Simulation summary

With HSE06 hybrid DFT, we obtain for BaMnSO (P2_1/m) (+2% biaxial strain in the (010) plane) a lattice constant a of 4.171 Å, a lattice parameter b of 6.117 Å, a c-axis lattice parameter of 6.927 Å, a mass per unit volume of 4.735 g/cm³, a mean nearest-neighbor separation of 2.349 Å and a minimum distance from Mn to its nearest neighbors of 1.986 Å.
With r2SCAN meta-GGA, we obtain for Fe2GaGe (Fm-3m) an enthalpy of formation of 0.23 eV/atom.